{"compound": "O atom adsorbed on Ru(0001) at a F precoverage of 11.8 nm⁻²", "system": "1.02 nm² surface supercell", "method": "rev-vdW-DF2", "shortest bond from adsorbate O to surface Ru [Å]": 1.96}